{"compound": "F3Fr2Rb", "space_group": "Immm, no. 71", "method": "DFT (r2SCAN)", "field gradient Vzz (Fr) [×10²¹ V/m²]": 6.84, "field gradient's asymmetry (Fr)": 0.25, "field gradient Vzz (Rb) [×10²¹ V/m²]": -3.60, "field gradient's asymmetry (Rb)": 0.71, "quadrupole coupling size (Rb) [MHz]": 11.6, "highest NQR line (Rb) [MHz]": 6.27}
{"compound": "AuCsH3Rb", "space_group": "P6_3/mmc, no. 194", "method": "DFT (r2SCAN)", "field gradient Vzz (Cs) [×10²¹ V/m²]": 8.09, "field gradient's asymmetry (Cs)": 0.00, "quadrupole coupling size (Cs) [MHz]": 0.671, "highest NQR line (Cs) [MHz]": 0.144, "field gradient Vzz (Rb) [×10²¹ V/m²]": 1.30, "field gradient's asymmetry (Rb)": 0.00}
{"compound": "NaCaMgFeSi4O12", "space_group": "C2", "method": "r2SCAN+U", "field gradient Vzz (Fe) [×10²¹ V/m²]": -2.69, "field gradient's asymmetry (Fe)": 0.28}
{"compound": "Al2BaGa2", "space_group": "P4/nmm, no. 129", "method": "DFT (r2SCAN)", "field gradient Vzz (Ba) [×10²¹ V/m²]": 3.59, "field gradient's asymmetry (Ba)": 0.00, "quadrupole coupling size (Ba) [MHz]": 20.5, "highest NQR line (Ba) [MHz]": 10.3}
{"compound": "InLa2Ni9", "space_group": "Cmmm, no. 65", "method": "DFT (r2SCAN)", "field gradient Vzz (La) [×10²¹ V/m²]": 8.85, "field gradient's asymmetry (La)": 0.10, "quadrupole coupling size (La) [MHz]": 44.1, "highest NQR line (La) [MHz]": 9.44, "field gradient Vzz (In) [×10²¹ V/m²]": -15.2, "field gradient's asymmetry (In)": 0.67}
{"compound": "Y2Ir3Si5", "space_group": "Ibam", "method": "DFT (r2SCAN)", "field gradient Vzz (Y) [×10²¹ V/m²]": 3.92, "field gradient's asymmetry (Y)": 0.67}
{"compound": "Hf6Fe5Cu", "space_group": "Immm", "method": "DFT (r2SCAN)", "field gradient Vzz (Cu) [×10²¹ V/m²]": 0.37, "field gradient's asymmetry (Cu)": 0.92, "quadrupole coupling size (Cu) [MHz]": 1.97, "highest NQR line (Cu) [MHz]": 1.11}
{"compound": "F3Zn", "space_group": "Pm-3m, no. 221", "method": "DFT (r2SCAN)", "field gradient Vzz (Zn) [×10²¹ V/m²]": 0.00, "field gradient Vzz (F) [×10²¹ V/m²]": 25.3, "field gradient's asymmetry (F)": 0.00}
{"compound": "Ga4Mg2Zn3", "space_group": "Fmmm, no. 69", "method": "DFT (r2SCAN)", "field gradient Vzz (Mg) [×10²¹ V/m²]": 0.28, "field gradient's asymmetry (Mg)": 0.01, "quadrupole coupling size (Mg) [MHz]": 1.33, "highest NQR line (Mg) [MHz]": 0.400, "field gradient Vzz (Ga) [×10²¹ V/m²]": -2.76, "field gradient's asymmetry (Ga)": 0.75}
{"compound": "GdMgPt", "space_group": "P-62m", "method": "DFT (r2SCAN)", "field gradient Vzz (Gd) [×10²¹ V/m²]": 4.34, "field gradient's asymmetry (Gd)": 0.40, "quadrupole coupling size (Gd) [MHz]": 133, "highest NQR line (Gd) [MHz]": 68.3, "field gradient Vzz (Mg) [×10²¹ V/m²]": 0.68, "field gradient's asymmetry (Mg)": 0.76}
{"compound": "Al6Mn6Ti", "space_group": "Imm2, no. 44", "method": "DFT (r2SCAN)", "field gradient Vzz (Ti) [×10²¹ V/m²]": 1.87, "field gradient's asymmetry (Ti)": 0.04, "quadrupole coupling size (Ti) [MHz]": 11.2, "highest NQR line (Ti) [MHz]": 2.40}
{"compound": "Al2Ga3Y", "space_group": "C2/c, no. 15", "method": "DFT (r2SCAN)", "field gradient Vzz (Y) [×10²¹ V/m²]": 1.45, "field gradient's asymmetry (Y)": 0.48, "field gradient Vzz (Al) [×10²¹ V/m²]": 0.95, "field gradient's asymmetry (Al)": 0.77, "quadrupole coupling size (Al) [MHz]": 3.35, "highest NQR line (Al) [MHz]": 0.921}